Simulation summary

crystal, functional, first product's Hirshfeld charge on rhodium [e], "N-H distance (new bond, second product) [Å]", "N-H Mayer BO (bond formed, product 2)", Hirshfeld charge of the nitrogen atom in the second product [e]
abstraction (EtCp)Rh(CO)2 + NH2 → Rh(cyclo[C(CH2CH2)CHCHCHCH])(CO)2 + NH3 in the gas phase, ωB97X-D3(BJ), 0.21, 1.01, 1.00, -0.33